Compound & System & Method & Remark & Result \\
\hline
Hf(HCl)CpNCl adsorbed on Hf/N-terminated HfN(100) & - & rev-vdW-DF2 & some starts fell apart, so it may be short-lived & d_max(C-C) within the adsorbate 1.57 Å; largest Hf-Cl bond length inside the adsorbate 2.95 Å; d(Cl–H) in the adsorbate 1.30 Å; d(Hf–N) in the adsorbate 1.91 Å \\
Rh(EtCp)(chd) adsorbed on Rh(111) precovered with 5.7 NH per nm² & 1.57 nm² cell, chd: 1,3-cyclohexadiene & rev-vdW-DF2 & - & d_max(C-C) within the adsorbate 1.54 Å; largest Rh-C bond length inside the adsorbate 2.29 Å \\
Cu(hfac)(cod) adsorbed on Al/Cu-terminated θ-CuAl2(101) & cod: 1,5-cyclooctadiene, hfac: hexafluoroacetylacetonate & rev-vdW-DF2 & - & d_max(C-C) within the adsorbate 1.55 Å; d(Cu–O) in the adsorbate 2.21 Å; largest O-C bond length inside the adsorbate 1.44 Å; largest C-F bond length inside the adsorbate 1.41 Å \\
Mo(PhEt)2 adsorbed on Mo(321) precovered with 9.0 NH per nm² & 1.67 nm² cell, PhEt: ethylbenzene & rev-vdW-DF2 & the search may have missed a lower arrangement of the layer & d_max(C-C) within the adsorbate 1.53 Å; largest Mo-C bond length inside the adsorbate 2.29 Å \\
Ir(hfac)(CO)2 adsorbed on Ir(211) precovered with 2.2 B per nm² & 1.82 nm² cell, hfac: hexafluoroacetylacetonate & rev-vdW-DF2 & - & d_max(C-C) within the adsorbate 1.54 Å; largest C-F bond length inside the adsorbate 1.35 Å \\